DFT results

At the scalar-relativistic LDA level, a pair of neutral Br and Pt atoms in vacuum (pair energy minus the sum of the isolated-atom energies, lowest state found) (remark: not checked against measurements; lacks spin-orbit coupling, which matters here) shows an interaction energy (1.8 Å apart) of -0.578 eV, an interaction energy (2 Å apart) of -3.550 eV and an interaction energy (2.2 Å apart) of -4.220 eV.

According to scalar-relativistic r2SCAN, a pair of neutral Pd and Sb atoms in vacuum (pair energy minus the sum of the isolated-atom energies, lowest state found) (remark: not checked against measurements) has an interaction energy (2.4 Å apart) of -2.096 eV.

At the scalar-relativistic PBE0 level, an isolated pair of neutral H and Hg atoms (lowest electronic state found, relative to the separate atoms) (remark: not checked against measurements) shows an interaction energy (1.3 Å apart) of 1.311 eV, an interaction energy (1.4 Å apart) of 0.389 eV, an interaction energy (1.5 Å apart) of -0.129 eV and an interaction energy (1.6 Å apart) of -0.391 eV.

At the scalar-relativistic ωB97M-V level, a pair of neutral P and Ru atoms in vacuum (pair energy minus the sum of the isolated-atom energies, lowest state found) (remark: not checked against measurements) shows an interaction energy (0.5 Å apart) of 1223.4 eV, an interaction energy (0.6 Å apart) of 700.7 eV, an interaction energy (0.7 Å apart) of 425.9 eV, an interaction energy (0.8 Å apart) of 265.6 eV, an interaction energy (0.9 Å apart) of 164.5 eV and an interaction energy (1 Å apart) of 99.61 eV.

According to scalar-relativistic PBE0, a pair of neutral F and Os atoms in vacuum (pair energy minus the sum of the isolated-atom energies, lowest state found) (remark: not checked against measurements; lacks spin-orbit coupling, which matters here) has an interaction energy (1.4 Å apart) of 2.206 eV, an interaction energy (1.5 Å apart) of -1.277 eV and an interaction energy (1.6 Å apart) of -3.101 eV.

At the scalar-relativistic PBE0 level, a pair of neutral Cr and As atoms in vacuum (pair energy minus the sum of the isolated-atom energies, lowest state found) (remark: not checked against measurements) shows an interaction energy (0.6 Å apart) of 711.4 eV, an interaction energy (0.7 Å apart) of 428.7 eV, an interaction energy (0.8 Å apart) of 268.0 eV, an interaction energy (0.9 Å apart) of 168.2 eV, an interaction energy (1 Å apart) of 106.0 eV and an interaction energy (1.1 Å apart) of 67.40 eV.

According to scalar-relativistic ωB97M-V, a pair of neutral B and Cs atoms in vacuum (pair energy minus the sum of the isolated-atom energies, lowest state found) (remark: not checked against measurements) has an interaction energy (2 Å apart) of 0.866 eV, an interaction energy (2.2 Å apart) of -0.174 eV and an interaction energy (2.4 Å apart) of -0.733 eV.

At the scalar-relativistic CCSD(T) level, an isolated pair of neutral Mn and Ba atoms (lowest electronic state found, relative to the separate atoms) (remark: not checked against measurements) shows an interaction energy (0.4 Å apart) of 4083.3 eV, an interaction energy (0.45 Å apart) of 2919.9 eV, an interaction energy (0.5 Å apart) of 2086.9 eV, an interaction energy (0.6 Å apart) of 1126.0 eV, an interaction energy (0.7 Å apart) of 661.6 eV and an interaction energy (0.8 Å apart) of 409.1 eV.